r²SCAN gives Nb3Ti4Ge4 (niobium titanium germanide) [Immm] a volume of 16.8 Å³ per atom.
rev-vdW-DF2 gives Cr2Ga2SeS5 [Cm] (in the ferromagnetic phase) a volume of 19.7 Å³ per atom.
r²SCAN predicts that HfZrV2C2N2 [C2/m] has a volume of 10.8 Å³ per atom.
PBEsol+D3(BJ) predicts that CSe2 [P4_2/mnm] (0.5 GPa) has a volume of 24.8 Å³ per atom.
GGA-PBEsol gives IrRu8 [I4/mmm] a volume of 13.4 Å³ per atom.
GGA-PBEsol gives Pu4SeS3 [Pm-3m] a volume of 21.7 Å³ per atom.
PET-OMat-S (machine-learned potential) predicts that TbPtC2 (terbium platinum carbide) [Amm2] (under uniaxial strain of +1% in the [100] direction) has a volume of 14.0 Å³ per atom.
GGA-PBEsol predicts that Hf5Ga2Ge3 (hafnium gallium germanide) [R-3m] has a volume of 19.7 Å³ per atom.